Calculated properties

## Al4S4TeSe in Cm
rev-vdW-DF2 results
V/N: 22.4 Å³ per atom

## beta-indium(II) selenide, biaxially strained by -1% in the (0001) plane
r2SCAN+D3(BJ) results
V/N: 29.3 Å³ per atom

## YRu in Pm-3m, -2.25% axial strain in the [111] direction
SCAN results
V/N: 19.2 Å³ per atom

## CoPt6Fe5 in Cmmm
EAM (force field) results
V/N: 12.8 Å³ per atom

## GeSi2O6 in C222
DFT (PBEsol) results
V/N: 14.9 Å³ per atom

## InSb3S2Te4 in Pm, +1% biaxial strain in the (001) plane
HSE06+D3 results
V/N: 30.5 Å³ per atom

## Hf2ZrCo in Cmc2_1
r2SCAN meta-GGA results
V/N: 19.3 Å³ per atom

## C8H4As2 in P21/c, at 4 GPa
r2SCAN+D4 results
V/N: 11.6 Å³ per atom